Crystal & System & Method & Remark & Result \\
\hline
gaseous IrOBr4 & name: tetrabromooxoiridium & ωB97M-V//ωB97X-D3(BJ) & spin-contaminated; lacks the spin-orbit correction & E(cation//rearranged cation) − E(cation//neutral) -0.76 eV \\
gaseous SiMe3(OPh) & name: trimethyl(phenoxy)silane & ωB97M-V//ωB97X-D3(BJ) & - & ΔE for cation relaxation from the neutral equilibrium structure -0.63 eV \\